DFT results

According to PBE, the (010) face of monoclinic ZrSc2CaO6 (P21/c, no. 14) (7.7 Å slab) has an electron affinity of 2.54 eV.
According to PBE, the (010) face of orthorhombic TiSiO4 (Cmmm, no. 65) (9.5 Å slab) has an electron affinity of 6.74 eV.
At the PBE level, the (001) face of monoclinic AuTeI (P21/c, no. 14) (7.1 Å slab) shows an electron affinity of 4.44 eV.
According to PBEsol, a two-dimensional crystal of GaIn5Se6 (remark: doubtful) has an electron affinity of 4.35 eV.